an O vacancy with 2 N in place of 2 O beside it near the interface of amorphous SiO2 on amorphous InGaZnO4, 0.3 Å into the amorphous SiO2 from interface 1 | DFT (r2SCAN) (remark: one site in one model; involves a charge at which two N have bonded as N2 or its anion; the defect moves or rebonds away from this site; includes a wider rearrangement of the stack; an unsure charge correction; the same calculation in HSE06 missed its lab check) | defect level (+4/0) above EV of a-InGaZnO4: 1.18 eV
N replacing O, plus added H, near the interface of an amorphous Al2O3 layer on amorphous InGaZnO4, in the amorphous InGaZnO4, 0.6 Å away from interface 2 | HISS (remark: one site in one model; a metastable level in HSE06; the passivant doesn't stay bonded at the defect; the same calculation in HSE06 missed its lab check) | defect level (+2/+1) above EV of a-InGaZnO4: 2.48 eV | defect level (+1/0) above EV of a-InGaZnO4: 1.44 eV